According to r²SCAN, cubic Gd1 Rh2 (Fd-3m) has a n(Gd 5d) per atom summed over filled states of 2.1, a centroid of the occupied Gd 5d PDOS (EF = 0) of -2.60 eV, a n(Gd 4f) per atom summed over filled states of 7.1, a centroid of the occupied Gd 4f PDOS (EF = 0) of -5.07 eV, a n(Rh 4d) per atom summed over filled states of 8.3 and a centroid of the occupied Rh 4d PDOS (EF = 0) of -2.52 eV. According to r²SCAN, monoclinic Be1 Eu1 Gd2 O5 (P2₁/c) has an incompressibility of 152 GPa. According to r²SCAN, Ce3PdPt2TlPb2 (Amm2) has a Pd-site Vzz of 2.95 ×10²¹ V/m², a η of the EFG at Pd of 0.97, an abs(CQ) for Pd of 47.1 MHz, a highest Pd NQR frequency of 12.5 MHz, a Tl-site Vzz of 9.74 ×10²¹ V/m² and a η of the EFG at Tl of 0.17. According to r²SCAN+U, Sr2FeSbO6 (P21/c) has a n(Fe 3d) per atom summed over filled states of 5.6, a Fe 3d-band center vs. VBM (occupied states) of -5.75 eV, a n(Sb 5s) per atom summed over filled states of 0.6, a Sb 5s-band center vs. VBM (occupied states) of -8.27 eV, a n(Sb 5p) per atom summed over filled states of 1.0 and a Sb 5p-band center vs. VBM (occupied states) of -4.78 eV. According to r²SCAN, orthorhombic Ag1 Au10 Ba1 (Pmmm) has a ΔEf of -0.2 eV atom⁻¹. According to r²SCAN, orthorhombic Cr2 Fe1 Ir6 (Fmmm) has a n(Cr 3d) per atom summed over filled states of 5.0, a centroid of the occupied Cr 3d PDOS (EF = 0) of -2.27 eV, a n(Fe 3d) per atom summed over filled states of 6.5, a centroid of the occupied Fe 3d PDOS (EF = 0) of -3.38 eV, a n(Ir 5d) per atom summed over filled states of 7.9 and a centroid of the occupied Ir 5d PDOS (EF = 0) of -3.56 eV. According to HSE, AlAm2TaO6 (I4/m) has a theoretical energy gap of 1.3 eV. According to r²SCAN, tetragonal Cu3 La2 Pt1 Sn4 (P-4m2) has a real part of the dielectric constant at a wavelength of 633 nm of -2.7 and a dielectric loss factor ε″ at 633 nm wavelength of 19.